First-principles data

formula; space group; theory; remark; magnetic moment [μB/atom]
Cs2 Mn1 S2; No. 72; r²SCAN; -; 0.0
Sc2SiTe; Cmcm; r²SCAN; -; 0.0
Cs2BiHgI6; Fm-3m; r²SCAN+rVV10; -; 0.0
Cu2 O24 P6 Ti3 V1; No. 1; r²SCANh; the magnetic order is undecided; 0.0
LuMg2; Fd-3m; r²SCAN; -; 0.0
Co1 Ru3; No. 221; r²SCAN; -; 0.0
F6 Hf1 Ni1; No. 225; HSE06; the magnetic order is undecided; 0.0
O4 Sc2 Zn1; No. 227; r²SCAN; -; 0.0